formula & case & functional & remark & result \\
\hline
aqueous acid attack by H$_{3}$O⁺ on cluster-modeled SiGe (SiH$_{2}$(OH)-GeH$_{3}$) with hydrolytic Si-Ge bond rupture & direct reaction in 1 M etchant without forming an adduct, 3 extra explicit solvent waters & DLPNO-CCSD(T)/CBS//B3LYP-D4 plus ωB97M-V/SMD solvation & this method missed its lab check; the change with temperature is unreliable; probably too high, as the hydronium must stay beside the bond; ωB97M-V's barriers for Ge and SiGe are far above those from measured etch rates & log10 of the Eyring rate per bond in s⁻¹ (80 °C, 1 mol/L of etchant) -9.5; log10 of the Eyring rate per bond in s⁻¹ (160 °C, 1 mol/L of etchant) -7.2 \\
rupture of the silicon–oxygen bond of the low-k organosilicate model compound Si(OSiH$_{3}$)$_{2}$(CH$_{3}$)-OSiH$_{3}$ by the combined action of HF and H$_{3}$O⁺ in an aqueous medium & reactants plus 3 explicit H2O, preformed etchant complex conc. 1 M, associative mechanism & PBE0-D3(BJ)/SMD//B3LYP-D4 & this method missed its lab check; the change with temperature is unreliable & log10 of the Eyring rate per bond in s⁻¹ (80 °C, 1 mol/L of preassociated etchant) -2.3 \\
aqueous Hf-O scission with OH⁻ as the etching species (HfF$_{3}$-OHf(OH)$_{3}$ cluster for HfO$_{2}$) & 1 M etchant, +3 explicit H2O, hydrolytic cleavage & r²SCAN-D4/SMD//B3LYP-D4 & this method missed its lab check; the change with temperature is unreliable; the metal has fewer neighbors than in many solids, so may react far more easily than its film; the metal may hold too few waters; ωB97M-V's barriers on metals are below measured ones; forms with a further bridge, which can be much lower, were left out & log10 of the Eyring rate per bond in s⁻¹ (80 °C, 1 mol/L of etchant) 3.6 \\
aqueous-phase Si-H cleavage reaction between HF and the SiH(SiH$_{3}$)F-H cluster representing silicon & 3 added explicit waters, c(etchant) = 1 mol/L, along the associative path & PBE0-D3(BJ)/SMD//B3LYP-D4 & this method missed its lab check; the change with temperature is unreliable & log10 of the Eyring rate per bond in s⁻¹ (80 °C, 1 mol/L of etchant) 4.0 \\
the aqueous cleavage of the Si-N bond of Si(CH3)2(NH2)-NHSiH3 (a cluster model of SiCN) by water (helped by NH3) & 3 further explicit waters, etchant at 1 mol/L, associative path & PBE0-D3(BJ)/SMD//B3LYP-D4 & this method missed its lab check; the change with temperature is unreliable; ωB97M-V's Si-N barriers are far below those from measured etch rates & log10 of the Eyring rate per bond in s⁻¹ (80 °C, 1 mol/L of etchant) -1.2 \\
N(CH$_{3}$)$_{4}$⁺-assisted Ge–Si cleavage by aqueous OH⁻ in the GeH(SiH$_{3}$)$_{2}$-SiH$_{3}$ model of SiGe & extra explicit H2O: 3, etchant: 1 mol/L, preassociated, pathway: direct, no adduct & PBE0-D3(BJ)/SMD//B3LYP-D4 & this method missed its lab check; the change with temperature is unreliable; ωB97M-V's barriers for Ge and SiGe are far above those from measured etch rates & log10 of the Eyring rate per bond in s⁻¹ (80 °C, 1 mol/L of preassociated etchant) -5.8 \\
breaking of the Ga-As bond in a cluster model of GaAs, Ga(OH)$_{2}$(H$_{2}$O)-AsH$_{2}$, on reaction with HF in the aqueous phase & no added explicit waters, c(etchant) = 1 mol dm⁻³, path starting with coordination of the new group to the metal & DLPNO-CCSD(T)/CBS//B3LYP-D4 plus ωB97M-V/SMD solvation & this method missed its lab check; the change with temperature is unreliable; the metal has fewer neighbors than in many solids, so may react far more easily than its film; the metal may hold too few waters; ωB97M-V's barriers on metals are below measured ones & log10 of the Eyring rate per bond in s⁻¹ (80 °C, 1 mol/L of etchant) -1.2 \\
rupture of the In–O linkage of In(OH)$_{2}$(H$_{2}$O)–OSi(OH)$_{3}$ (a molecular model of indium silicate) on reaction with HF in water & 3 additional explicit water molecules, 1 M etchant, pathway in which the metal first binds the incoming group & PBE0-D3(BJ)/SMD//B3LYP-D4 & this method missed its lab check; the change with temperature is unreliable; the metal has fewer neighbors than in many solids, so may react far more easily than its film; the metal may hold too few waters; ωB97M-V's barriers on metals are below measured ones; forms with a further bridge, which can be much lower, were left out & log10 of the Eyring rate per bond in s⁻¹ (80 °C, 1 mol/L of etchant) 7.5 \\
aqueous acid attack by H$_{3}$O⁺ on cluster-modeled TiO$_{2}$ (Ti(OH)$_{3}$-OTi(OH)$_{3}$) with hydrolytic Ti-O bond rupture & +1 explicit H2O, [etchant] = 1 M, hydrolytic route & ωB97M-V/C-PCM//B3LYP-D4 & this method missed its lab check; the change with temperature is unreliable; the metal has fewer neighbors than in many solids, so may react far more easily than its film; the metal may hold too few waters; with so few waters the barrier may be far off; ωB97M-V's barriers on metals are below measured ones; forms with a further bridge, which can be much lower, were left out & log10 of the Eyring rate per bond in s⁻¹ (80 °C, 1 mol/L of etchant) 2.6; log10 of the Eyring rate per bond in s⁻¹ (160 °C, 1 mol/L of etchant) 4.4 \\
Si-H bond scission in Si(SiH$_{3}$)$_{2}$F-H by OH⁻ and N(CH$_{3}$)$_{4}$⁺ in aqueous solution (model of silicon) & reactants plus 3 explicit H2O, preformed etchant complex conc. 1 M, associative mechanism & LC-ωPBE-D3(BJ)/SMD//B3LYP-D4 & this method missed its lab check; the change with temperature is unreliable & log10 of the Eyring rate per bond in s⁻¹ (80 °C, 1 mol/L of preassociated etchant) 5.4 \\
the aqueous cleavage of the B-O bond of B(OH)2-OSi(OH)3 (a cluster model of borosilicate glass) by OH⁻ & no further explicit waters, etchant at 1 mol/L, associative path & DLPNO-CCSD(T)/CBS//B3LYP-D4 plus ωB97M-V/SMD solvation & this method missed its lab check; the change with temperature is unreliable; with so few waters the barrier may be far off & log10 of the Eyring rate per bond in s⁻¹ (80 °C, 1 mol/L of etchant) 4.7 \\
B–O bond cleavage in BF$_{2}$-OSi(OH)$_{3}$ (a borosilicate glass cluster model) by H$_{3}$PO$_{4}$ in aqueous solution & 3 added explicit waters, c(etchant) = 1 mol/L, along the associative path & ωB97M-V/SMD//B3LYP-D4 & this method missed its lab check; rough, as its top isn't a saddle & log10 of the Eyring rate per bond in s⁻¹ (25 °C, 1 mol/L of etchant) -0.8; log10 of the second-order Eyring rate constant per bond in L mol⁻¹ s⁻¹ (25 °C, dilute limit) 5.0 \\
wet-etch step in which aqueous OH⁻ cleaves the SiC or SiCO model cluster SiF$_{3}$-CH$_{2}$CH$_{2}$SiH$_{3}$ at the Si-C bond & 3 added explicit waters, c(etchant) = 1 mol/L, along the associative path & DLPNO-CCSD(T)/CBS//B3LYP-D4 plus ωB97M-V/SMD solvation & this method missed its lab check; the change with temperature is unreliable & log10 of the Eyring rate per bond in s⁻¹ (80 °C, 1 mol/L of etchant) -9.6 \\
aqueous Si-N scission with H$_{2}$PO$_{4}$⁻ as the etching species (Si(CH$_{2}$SiH$_{3}$)(OH)$_{2}$-NHSiH$_{3}$ cluster for SiCN) & 3 added explicit waters, c(etchant) = 1 mol/L, along the associative path & r²SCAN-D4/SMD//B3LYP-D4 & this method missed its lab check; the change with temperature is unreliable; ωB97M-V's Si-N barriers are far below those from measured etch rates & log10 of the Eyring rate per bond in s⁻¹ (80 °C, 1 mol/L of etchant) 3.2; log10 of the Eyring rate per bond in s⁻¹ (160 °C, 1 mol/L of etchant) 3.0 \\
breaking of the Ta-O bond in a cluster model of Ta$_{2}$O$_{5}$, TaO(OH)$_{2}$-OTaO(OH)$_{2}$, on reaction with HF in the aqueous phase & 2 additional explicit water molecules, 1 M etchant, pathway in which the metal first binds the incoming group & PBE0-D3(BJ)/SMD//B3LYP-D4 & this method missed its lab check; the change with temperature is unreliable; the vibrations don't confirm a saddle; the metal has fewer neighbors than in many solids, so may react far more easily than its film; the metal may hold too few waters; ωB97M-V's barriers on metals are below measured ones; forms with a further bridge, which can be much lower, were left out & log10 of the Eyring rate per bond in s⁻¹ (80 °C, 1 mol/L of etchant) 3.6 \\
aqueous Si-N scission with OH⁻ as the etching species (SiF$_{3}$-N(CH$_{3}$)$_{2}$ cluster for SiCN) & 3 added explicit waters, c(etchant) = 1 mol/L, along the associative path & PBE0-D3(BJ)/SMD//B3LYP-D4 & this method missed its lab check; the change with temperature is unreliable; ωB97M-V's Si-N barriers are far below those from measured etch rates & log10 of the Eyring rate per bond in s⁻¹ (80 °C, 1 mol/L of etchant) 4.2 \\
Si–Si bond cleavage by aqueous NH$_{2}$O⁻ at the (100)-like Si(OH)F-Si edge site of the H-terminated Si10 cage cluster & 3 added explicit waters, c(etchant) = 1 mol/L, along the associative path & ωB97M-V/C-PCM//B3LYP-D4 & this method missed its lab check; the change with temperature is unreliable & log10 of the Eyring rate per bond in s⁻¹ (80 °C, 1 mol/L of etchant) 8.6 \\
rupture of the Si–N linkage upon HF$_{2}$⁻ attack on SiF$_{3}$–NHSiH$_{3}$ (a molecular model of silicon nitride) in aqueous media & 1 additional explicit water molecule(s), etchant 1 mol/L, associative pathway & LC-ωPBE-D3(BJ)/SMD//B3LYP-D4 & this method missed its lab check; the change with temperature is unreliable; with so few waters the barrier may be far off; ωB97M-V's Si-N barriers are far below those from measured etch rates & log10 of the Eyring rate per bond in s⁻¹ (80 °C, 1 mol/L of etchant) 7.5 \\
the aqueous cleavage of the Si-O bond of Si(OH)3-OPO(OH)2 (a cluster model of phosphosilicate glass) by OH⁻ with N(CH3)4⁺ & 3 further explicit waters, etchant at 1 mol/L, its parts already together, associative path & ωB97M-V/C-PCM//B3LYP-D4 & this method missed its lab check; the change with temperature is unreliable & log10 of the Eyring rate per bond in s⁻¹ (80 °C, 1 mol/L of preassociated etchant) 4.5 \\
aqueous-phase hydrolysis of the Si–C linkage in Si(OH)$_{2}$F-CH$_{3}$, a cluster mimicking a low-dielectric-constant organosilicate, with the assistance of NH$_{3}$ & 3 added explicit waters, c(etchant) = 1 mol/L, along the associative path & PBE0-D3(BJ)/SMD//B3LYP-D4 & this method missed its lab check; the change with temperature is unreliable & log10 of the Eyring rate per bond in s⁻¹ (80 °C, 1 mol/L of etchant) -10.4 \\
aqueous cleavage of the Ge-Si bond of GeH2-Si on an edge of a ten-atom cage cut from silicon and capped with H, as on a (100) face, with Si elsewhere (a cluster model of SiGe) by OH⁻ & direct reaction in 1 M etchant without forming an adduct, 3 extra explicit solvent waters & PBE0-D3(BJ)/SMD//B3LYP-D4 & this method missed its lab check; the change with temperature is unreliable; ωB97M-V's barriers for Ge and SiGe are far above those from measured etch rates & log10 of the Eyring rate per bond in s⁻¹ (80 °C, 1 mol/L of etchant) -5.6 \\
aqueous Zn-S scission with OH⁻ as the etching species (Zn(OH)(H$_{2}$O)$_{2}$-SH cluster for ZnS) & 1 M etchant, +3 explicit H2O, hydrolytic cleavage & PBE0-D3(BJ)/SMD//B3LYP-D4 & this method missed its lab check; the change with temperature is unreliable; the metal has fewer neighbors than in many solids, so may react far more easily than its film; the metal may hold too few waters; ωB97M-V's barriers on metals are below measured ones & log10 of the Eyring rate per bond in s⁻¹ (80 °C, 1 mol/L of etchant) 3.8 \\
breaking of the W-O bond in a cluster model of WO$_{3}$, WO$_{2}$(OH)-OWO$_{2}$OH, on reaction with HF in the aqueous phase & 3 additional explicit water molecules, 1 M etchant, pathway in which the metal first binds the incoming group & DLPNO-CCSD(T)/CBS//B3LYP-D4 plus ωB97M-V/SMD solvation & this method missed its lab check; the metal has fewer neighbors than in many solids, so may react far more easily than its film; the metal may hold too few waters; ωB97M-V's barriers on metals are below measured ones; forms with a further bridge, which can be much lower, were left out & log10 of the Eyring rate per bond in s⁻¹ (25 °C, 1 mol/L of etchant) 1.7 \\
the aqueous cleavage of the Sn-O bond of Sn(OH)3-OIn(OH)2(H2O) (a cluster model of an oxide of In, Ga, Zn or Sn, such as IGZO or ITO) by HF with H3O⁺ & 3 further explicit waters, etchant at 1 mol/L, its parts already together, a path on which the metal first binds the new group & LC-ωPBE-D3(BJ)/SMD//B3LYP-D4 & this method missed its lab check; the metal has fewer neighbors than in many solids, so may react far more easily than its film; the metal may hold too few waters; ωB97M-V's barriers on metals are below measured ones; forms with a further bridge, which can be much lower, were left out & log10 of the Eyring rate per bond in s⁻¹ (25 °C, 1 mol/L of preassociated etchant) 3.4 \\